Computed values

DFT-PBEsol predicts that Hf2WSiC4 (P3m1, no. 156) (under an applied pressure of 6 GPa) has a cell volume per atom of 13 Å³/atom. PW91 predicts that a two-dimensional (2D) nanosheet of MoReS4 (same cell size and shape as MoReSe4) has a work function Φ of 4.5 eV. HSE06@PBE gives In3AlN4 (Pm) (-2.25% uniaxial strain along [010]) a calculated band-gap energy of 1.2 eV. CHGNet 0.3.0 (machine-learned potential) gives LaAu2 (P6/mmm, no. 191) a cell volume per atom of 25 Å³/atom.